{"formula": "SnNiLi", "sg": "P-62m, hexagonal", "xc": "r²SCAN", "net magnetization [μB per atom]": 0.06}
{"formula": "Ga2Ir4CsSi2", "sg": "I4/mmm, tetragonal", "xc": "r2SCAN+rVV10", "net magnetization [μB per atom]": 0.00}
{"formula": "Cd2Sn2TeI6", "sg": "P-3m1", "xc": "r2SCAN+rVV10", "net magnetization [μB per atom]": 0.00}
{"formula": "Sc4B2N3", "sg": "P-3m1, trigonal", "xc": "r²SCAN", "net magnetization [μB per atom]": 0.00}
{"formula": "perovskite VSmO3", "xc": "r2SCAN+U", "remark": "4f moments left out", "net magnetization [μB per atom]": 0.00}
{"formula": "Cu3Sb", "sg": "P63/mmc, hexagonal", "xc": "r²SCAN", "net magnetization [μB per atom]": 0.00}
{"formula": "In2TeS2", "sg": "Cm, monoclinic", "xc": "r2SCAN+rVV10", "net magnetization [μB per atom]": 0.00}
{"formula": "Al2BN3", "sg": "Cmc21", "xc": "r²SCAN", "net magnetization [μB per atom]": 0.00}
{"formula": "ZrCl3", "sg": "C2/m, monoclinic", "xc": "r2SCAN+rVV10", "net magnetization [μB per atom]": 0.00}
{"formula": "ThTe2", "sg": "P-3m1, trigonal", "xc": "r2SCAN+U+rVV10", "net magnetization [μB per atom]": 0.00}
{"formula": "BaPbMgTeO6", "sg": "F-43m", "xc": "r²SCAN", "net magnetization [μB per atom]": 0.00}
{"formula": "InTh2Sb", "sg": "Fm-3m, cubic", "xc": "r2SCAN+rVV10", "net magnetization [μB per atom]": 0.00}